- Cs3CuMnO4 (Cmcm): PBE+U a 6.607 Å, b lattice parameter 10.55 Å, cell parameter along the c axis 11.38 Å